Computed values

dielectric-dependent range-separated hybrid r2SCAN run on Cr interstitial inside the layer of free-standing monolayer 2H-MoTe2 (remark: such values missed their lab check) finished: transition level above valence band (0/-1) = 1.42 eV, transition level below conduction band (0/-1) = 0.48 eV, transition level relative to the vacuum level (0/-1) = -3.98 eV
transition-state theory on r2SCAN+rVV10 run on bare Ru(0001), bis(cyclopentadienyl)ruthenium adsorbed on a full inhibitor layer of butylphosphonic acid (bound by BuPO3H2 → PC4H10O3* + ½ H2; 5.7 per nm²), 1.57 nm² cell, gas at 10 Pa (remark: not checked against measurements; the reference layer relaxed to a lower form; with estimated vibrations) finished: log10 of the equilibrium fractional coverage by the intact molecule, ignoring reactions (250 °C) = -6.7
LC-ωPBE run on SiO2 on (110)-oriented Si, Si dangling bond (backed by three Si, a centre of the Pb family) near the interface, 0.9 Å into the Si from interface 1, total charge 0, reaction: Si• + H2O → Si-OH + H (remark: one path at one site in one model; the bonds that change differ from those named; the released atom ends up bonded, not free; not checked against measurements) finished: energy of the transition state relative to the neutral dangling bond alone and H2O in the gas = 1.09 eV, energy of the final state relative to the neutral dangling bond alone and H2O in the gas = -0.05 eV
r2SCAN-D4/SMD//B3LYP-D4 with 12 explicit outer waters run on ligand exchange [Zn(H2O)6]²⁺ + C3H3N2⁻ ⇄ [Zn(C3H4N2)(OH)(H2O)3]⁺ + 2 H2O in aqueous medium, ligand, in any protonation state: imidazole (remark: the same calculation in ωB97M-V/SMD missed its lab check; the method's mean absolute error on like measurements is 1.9 log units) finished: log10 of the binding constant at 25 °C = 12.4
HSE06-D3(BJ) on r2SCAN+rVV10 geometries run on 4-layer stack of BN in Ab Ca Ac Ca stacking, stacking notation starts at the bottom, capitals mark anions (remark: not checked against measurements) finished: electrostatic potential step (vacuum above minus below) = -113.8 mV, out-of-plane 2D polarization (positive upward) = -1.008 pC/m
LAK on r2SCAN geometries run on low-density non-crystalline InGaZnO4 (mass density 5.53 g/cm³), O atom (bonded to 2 In and 1 Ga; 3.20 Å from the defect) at an O vacancy (charge +2; the missing O was bonded to 2 In, 1 Ga and 1 Zn; nearest metals Ga at 2.2 Å, In at 2.3 Å, In at 2.6 Å, Zn at 3.7 Å and Zn at 3.7 Å) (remark: such values missed their lab check; a learned potential made the glass; includes a lasting rearrangement of the glass) finished: quadrupole coupling C_Q of ¹⁷O = 3.06 MHz
harmonic transition-state theory on r2SCAN+rVV10//rev-vdW-DF2 run on SiBr2Cl* dissociation to SiBrCl* + Br* over Si-terminated TiSi(210) (lattice constants b < c < a) (remark: the same calculation in rev-vdW-DF2 missed its lab check on barriers) finished: log10 of the forward rate constant in s⁻¹ (200 °C) = 11.5, log10 of the forward rate constant in s⁻¹ (300 °C) = 11.7, log10 of the forward rate constant in s⁻¹ (400 °C) = 11.8, log10 of the backward rate constant in s⁻¹ (300 °C, per site at unit coverages) = 10.7
r2SCAN+rVV10 run on β-ZrF4(-111), top Zr atom (originally bonded to 6 F) carrying 1 NH3, 1.80 nm² cell (remark: a state may be metastable) finished: Bader charge of the Zr atom = 2.86 e, total Bader charge of the ligands = 0.15 e, outward displacement of the Zr atom = 0.11 Å, length of the Zr atom's shortest bond to the surface = 2.07 Å, number of the Zr atom's remaining bonds to the surface = 5